formula & symmetry & theory & ionization energy [eV] \\
\hline
monoclinic CaCu2V2O8(001) & No. 14 & r²SCAN+U & 5.50 \\